Calculated properties

[DFT-r2SCAN] N substituting for O, with H added, near the a-Al₂O₃/a-In₃GaZn₂O₈ interface, distance from interface 1 into the amorphous In₃GaZn₂O₈: 6.9 Å (remark: one site in one model; a metastable level in HSE06; the glass itself may hold the carrier; includes a wider rearrangement of the stack; its depth differs with its charge; the same calculation in HSE06 missed its lab check): (+3/+2) charge transition level above the VBM of amorphous In₃GaZn₂O₈ = 0.64 eV
[DFT-HSE06] N on O's site near the interface of amorphous HfO2 on amorphous In3GaZn2O8, 0.5 Å into the amorphous HfO2 from interface 1, at a site bonded to 2 Hf + 1 In + 1 Zn (remark: one site in one model; a metastable level; includes a wider rearrangement of the stack; this method missed its lab check): (+1/0) charge transition level above the VBM of amorphous In₃GaZn₂O₈ = 1.81 eV, thermodynamic transition level (+1/0), energy below the conduction band minimum of amorphous In₃GaZn₂O₈ = 0.45 eV, (+1/0) charge transition level above the VBM of amorphous HfO₂ = 2.23 eV, thermodynamic transition level (+1/0), energy below the conduction band minimum of amorphous HfO₂ = 3.33 eV